First-principles data

compound; space group; functional; Drude plasma energy ħω_p averaged over directions [eV]; bulk resistivity × MFP, directional mean [10⁻¹⁶ Ω m²]; experiment
Pd; Fm-3m; GGA-PBE; 7.013; 4.339; plasma energy = 5.5 eV